1. tetragonal Ti2FeKO6 (P4/mmm): r2SCAN N(E) within ~0.2 eV of EF 0.104 states/eV per atom, DOS spin polarization near EF -99.84 %, largest single-site spin moment (m_max) 3.995 μ_B
2. trigonal SnGe3 (P3m1), (0001) plane strained biaxially by -0.8%: PBEsol+SOC N(E) within ~0.2 eV of EF 0.096 states/eV per atom, ΔE vs. the undeformed cell 1.461 meV atom⁻¹, half-trace of the in-plane stress tensor (compression negative) -1.129 GPa
3. InPbSe (R-3m): LDA (VWN) N(E) within ~0.2 eV of EF 0.444 states/eV per atom
4. hexagonal Sn2Cu3Au3 (P-6m2): revPBE+SOC N(E) within ~0.2 eV of EF 0.274 states/eV per atom